Simulation summary

monoclinic Cs₂CdBr₄ (space group P2₁/c) | r2SCAN+rVV10 | mean Bader charge on cesium atoms: 0.86 e | mean Bader charge on cadmium atoms: 0.98 e | mean Bader charge on bromine atoms: -0.67 e
cubic Eu₂FeH₆ (space group Fm3̄m) | r2SCAN | μ_0M_s: 1.70 T